Computed values

Ti$_{8}$AlC$_{4}$ [C2/m, No. 12], neutral Al-on-C antisite, 26-atom cell, from the pure elements by r²SCAN → formation energy 5.62 eV
NbPd5Ag2 [I4/mmm], Pt substituting for Pd (next to 4 Ag, 2 Nb and 6 Pd), 1 in 20 by GGA-PBEsol (remark: doubtful: it relaxed to a cell whose proportions differ from the given one's by over 8%) → density of states within about 0.4 eV of the Fermi level 0.490 states/eV per atom
CsReF$_{6}$ [R$\bar{3}$, No. 148], (11$\bar{2}$0) face, 12.1 Å film by r²SCAN → surface energy 0.01 J/m2
antifluorite lithia, (1 1 0) face, 14.6 Å film by HSE → surface energy 1.01 J/m2